DFT results

crystal & symmetry & case & method & remark & result \\
\hline
In2AlSb3 & Cmc21, no. 36 & - & MS0 & - & calculated band gap 0.00 eV \\
HfZr2Zn3 & P4/mmm & - & r²SCAN & - & density of states within about 0.2 eV of the Fermi level 0.220 states/eV per atom \\
SnGe4SSe4 & R3m & - & PET-OMAD-S (machine-learned potential) & - & elastic constant C44 39.07 GPa; Poisson's ratio (Hill average) 0.256; longitudinal speed of sound in a polycrystal 3.742 km/s; transverse speed of sound in a polycrystal 2.143 km/s; elastic Debye temperature 251.8 K \\
Zr7TaC4 & P3m1 & - & PET-MAD-S 1.6 (machine-learned potential) & - & volume 17.1 Å³/atom \\
YbAg2Si2 & I4/mmm & (100) surface, 6.2 Å film & HSE & - & calculated band gap 0.00 eV \\
(11-20)-oriented PtPdAgB surface & R3m, no. 160 & 4.6 Å film & HSE & - & work function 4.49 eV \\
(010)-oriented Zn4SSe3 surface & Cm, no. 8 & 5.9 Å film & r²SCAN & - & surface energy 0.48 J/m2 \\
NiCo2S4 & I41/amd, no. 141 & - & LDA & - & density of states within about 0.4 eV of the Fermi level 0.568 states/eV per atom \\
Ga2NP & Cm, no. 8 & neutral Ga vacancy (site 1 of 4), 32-atom cell & r²SCAN & - & mean outward shift of the defect site's first shell of neighbours 0.105 Å; largest shift of a host atom 0.790 Å \\
(001)-oriented KInS surface & Cmcm, no. 63 & 12.0 Å film & TM & - & ionization energy 3.70 eV \\
RuPt2Ni2Al5 & P4mm & - & MGGAC & - & density of states within about 0.4 eV of the Fermi level 0.361 states/eV per atom \\
Sr4Pd6Cu2SnSb7 & P1, no. 1 & close pair & PET-OMat-S (machine-learned potential) & doubtful: the cells may differ in a second way, such as a distortion that only some of them made, so their differences needn't come from the stated change & interaction energy of the pair (negative for attraction) -0.070 eV \\
K2AuBr5 & I4mm, no. 107 & - & B3PW91 & - & calculated band gap 1.84 eV \\
CaCu3O4 & Cmmm, no. 65 & Ba-on-Ca substitution, 1 in 4 & r2SCAN+D3(BJ) & - & net spin moment of the cell 4 μB; largest spin moment on one atom 0.574 μB \\
Cs4Ag2PBi & Amm2, no. 38 & neutral Ag on the Bi site, 32-atom cell, from the pure elements & r²SCAN & - & defect formation energy 2.63 eV \\
Zr2Ti2VN5 & R-3m, no. 166 & Sn-on-Zr substitution, 1 in 8 & r²SCAN & - & lattice constant a 3.085 Å; lattice constant c 37.86 Å; mean distance from the doped site to its 6 nearest neighbours 2.223 Å \\
(110)-oriented MoRu2Ni2 surface & I4mm, no. 107 & 7.4 Å film & r²SCAN & - & work function 4.77 eV \\
CdPSe2S & C2/m, no. 12 & - & PET-OMat-S+D3(BJ) (machine-learned potential) & - & energy of formation -0.37 eV/atom \\
Ca2Ti3O8 & C2/m & (110) surface, 5.2 Å film & HISS & - & calculated band gap 5.41 eV \\
Cd3AsI3 & Pm, no. 6 & Ge-on-As substitution, 1 in 4 & r²SCAN & - & substitution energy 1.83 eV \\
Pd2Si & Fm-3m & (311) surface, 11.9 Å film & HISS & - & density of states within about 0.2 eV of the Fermi level 0.243 states/eV per atom \\
Hf2Ti4In2C & I4/mmm, no. 139 & neutral Hf self-interstitial, 36-atom cell & HISS & - & density of states within about 0.4 eV of the Fermi level 0.534 states/eV per atom \\
ZnCdHg6S4Te2Se2 & Cm, no. 8 & - & Stillinger-Weber (force field) & - & shear modulus (Hill average) 21.74 GPa; Young's modulus (Hill average) 58.02 GPa; highest zone-centre vibration of the computed cell 391.0 cm⁻¹; energy of mixing from CdHg3S2TeSe and ZnHg3S2TeSe in the Imm2 structure 1.079 meV/atom; Poisson's ratio (Hill average) 0.334; longitudinal speed of sound in a polycrystal 3.443 km/s \\
(010)-oriented HfZr3Nb surface & P-1, no. 2 & 14.0 Å film & r²SCAN & - & mean distance to the nearest neighbour 2.864 Å; distance between the film's outermost nuclei 13.49 Å; shortest distance between two atoms 2.759 Å \\